Computed values

crystal, symmetry, method, result
Th2Pt5In4, P3m1, r2SCAN, formation energy per atom -0.9 eV atom⁻¹
K2Pb2BiSb, P3m1, HSE06, calculated min. direct gap 0.69 eV